DFT results

Q: What does r²SCAN give for TaVSe$_5$ (Pm) (under 9 GPa)?
A: The density of states N(E) averaged over approximately E$_F$ ± 0.2 eV is 0.619 states/eV per atom.

Q: What does WC give for Li2HgPb (P63/mmc) (remark: doubtful)?
A: The density of states N(E) averaged over approximately E$_F$ ± 0.2 eV is 0.118 states/eV per atom.

Task: estimate the GGA-PBEsol result for Fe4Co3Ni (Cmmm).
Answer: density of states N(E) averaged over approximately E$_F$ ± 0.2 eV 1.018 states/eV per atom, electron spin polarization in an energy window around E$_F$ -72.44 % and largest single-site spin moment (m$_{max}$) 2.681 Bohr magnetons

Task: estimate the WC result for Ni$_2$PdIn$_3$ (Cmmm) (under 12 GPa).
Answer: density of states N(E) averaged over approximately E$_F$ ± 0.2 eV 0.457 states/eV per atom